According to DD-RSH-CAM, interstitial F in HfZrO4 (space group P-1) (an ordered alloy) (remark: the guest may have taken a host atom's site) has a nearest-neighbor F-Hf distance (charge state +1) of 2.15 angstrom.
According to HSE06 hybrid DFT, interstitial F in monoclinic HfO2 (remark: the guest may have taken a host atom's site) has a nearest-neighbor F-Hf distance (charge state +1) of 2.16 angstrom.